Calculated properties

Formula & Space group & Method & Remark & Mixing enthalpy with respect to F-43m MgGa5O8 and F-43m MgIn5O8 [meV per atom] \\
\hline
MgIn3Ga2O8 & Imm2, No. 44 & AM05 & doubtful: it includes the strain energy of another functional's geometry & 16.35 \\